DFT results

Compound, Symmetry, Method, Result
Tl2Au2UTe4, C2/m, r2SCAN+rVV10, "electron effective mass for density of states calculations 2.9 m₀; effective density of states in the conduction band at room temperature 1.3e+20 per cm³; gap to the next-higher conduction band in the same spin channel 0.27 eV; mh 1.4 m₀; m*_DOS,h 3.8 m₀; effective density of states for holes at room temperature 1.9e+20 per cm³"
AgAu₂Al₂, "P4/mbm, no. 127", r²SCAN, product of resistivity and electron mean free path along the least favourable axis 14.4 ×10⁻¹⁶ Ω m²